Compound & Space group & Functional & Formation energy of the most stable exchange antisite pair [eV] \\
\hline
half-Heusler TiPtSn & F-43m & r²SCAN & 2.86 \\
YRu$_{2}$Ge$_{2}$ (yttrium ruthenium germanide) & I4/mmm, tetragonal & r²SCAN & 3.18 \\